First-principles data

adsorbate-free Cu (100) facet, surface Cu atom (bonded to 8 Cu, and to O of the adsorbate; 0.1 Å above the adsorbate-free surface's top heavy atom; one of 3 alike) beside intact adsorbed MoO2Cl2, coverage 0.99 per nm² / r2SCAN on r2SCAN+rVV10 geometries (remark: at best metastable, as a reacted form is lower) / ground-state Bader charge of Cu 0.15 e / Bader charge on core-ionised Cu, counting the hole's positive charge 0.63 e / full span of initial-state Cu 2p3/2 XPS shifts within the set of like atoms (highest − lowest) 0.31 eV